Computed values

With DFT-r2SCAN, we obtain for the (100) facet of vanadium boride V$_3$B$_4$ [Immm] (t$_{film}$ = 4.4 Å) an E$_{vac}$ − E$_F$ of 4.7 eV.
With DFT (LDA), we obtain for the (11$\bar{2}$0) facet of Au$_2$AgSn intermetallic [P$\bar{6}$m2] (t$_{film}$ = 6.2 Å) an E$_{vac}$ − E$_F$ of 4.7 eV.
Calculations on a slab model of the (111) surface of La$_3$In intermetallic (thickness of about 9 Å, with substitution of the outermost In by Mg) with optB88-vdW yield an E$_{vac}$ − E$_F$ of 3.3 eV.
Calculations on the (10$\bar{1}$1) facet of hcp yttrium [P6$_3$/mmc] (t$_{film}$ = 13.6 Å) with WC yield an E$_{vac}$ − E$_F$ of 3.2 eV. Experimentally, Y (P63/mmc) has a work function of 3.2 eV (polycrystal).
With DFT-PBE, we obtain for a (001) film of CoPt (about 9 Å thick ({10-10} on the underlying hexagonal axes), with Rh for the outermost Pt) an E$_{vac}$ − E$_F$ of 4.9 eV.
With DFT-PBE, we obtain for the (11$\bar{2}$0) facet of iron cobalt silicide FeCoSi$_4$ [R$\bar{3}$m] (t$_{film}$ = 5.6 Å) (remark: doubtful) an E$_{vac}$ − E$_F$ of 4.6 eV.
Calculations on the (11$\bar{2}$0) facet of C1 Si3 [R3m] (t$_{film}$ = 16.5 Å) with DFT (LDA) yield an E$_{vac}$ − E$_F$ of 4.9 eV.
With LDA+SOC, we obtain for the (001) surface of rock-salt NbC [Fm-3m] (11.1 Å film) an E$_{vac}$ − E$_F$ of 4.1 eV. Experimentally, NbC (Fm-3m) has a work function of 3.8 eV.
Calculations on the tetragonal Ir2ZnB2(101) surface [I4/mmm] (film 11.6 angstroms in thickness) with DFT-PBE yield an E$_{vac}$ − E$_F$ of 4.6 eV.
Calculations on the (110) facet of LaBi$_2$ intermetallic [Cmce] (t$_{film}$ = 6.9 Å) with DFT-PBEsol yield an E$_{vac}$ − E$_F$ of 3.7 eV.
Calculations on the (001) facet of MgPb intermetallic [Pmma] (t$_{film}$ = 10.7 Å) with DFT-PBE yield an E$_{vac}$ − E$_F$ of 3.9 eV.
With DFT (LDA), we obtain for a (010) film of Ta2O5 (about 13 Å thick, with S for the outermost O) an E$_{vac}$ − E$_F$ of 4.6 eV.